{"compound": "monoclinic Li5PCl2", "space_group": "P2/m", "system": "neutral Li vacancy (site 1 of 5), 32-atom supercell, elemental reference states", "method": "r²SCAN+D4", "remark": "doubtful: it includes the strain energy of another functional's geometry", "defect formation energy [eV]": 2.22}
{"compound": "trigonal NbVC", "space_group": "P3m1", "system": "(11-20) face, thickness t = 4.5 Å", "method": "WC", "remark": "doubtful: it includes the strain energy of another functional's geometry", "surface energy γ [J/m²]": 3.44}